Computed values

Task: estimate the optB88-vdW//rev-vdW-DF2 result for the reaction SiHCl3* → SiHCl2* + Cl* on Co/Si-terminated CoSi(100) precovered with 1.3 iPr-amd per nm² (1.56 nm² cell, iPr-amd: N,N'-diisopropylacetamidinate) (remark: the same calculation in rev-vdW-DF2 missed its lab check on clean surfaces' barriers; the saddle is mainly another motion than the bond's breaking).
Answer: activation barrier from the adsorbed reactant 0.17 eV and reverse activation barrier from the separately adsorbed products 1.66 eV

Q: What does HSE06 ΔSCF on r²SCAN+rVV10 geometries give for a surface Hf atom (bonded to 5 O and N, and to F of the adsorbate; 1.1 Å below the adsorbate-free surface's top heavy atom; Hf-O 2.08 to 2.32 Å, Hf-N 2.23 Å, Hf-adsorbate F 1.97 Å) beside reacted ClF3 (split into ClF (with no bond to the surface) and 2 × F (on Hf)) on aminated monoclinic HfO2(001), with 3.8 bridging NH2 and 3.8 bridging OH per nm² (coverage 0.95 per nm²) (remark: its lab check passed, but had no case like this; the surface is metastable, as it has a lower form; its calibration, in a metal, may not carry over; other products may be lower; less sure for a transition metal in a compound)?
A: The core-level Hf 4f7/2 binding energy (from the vacuum level of the adsorbate-free surface, calibrated to one measured line) is 21.10 eV.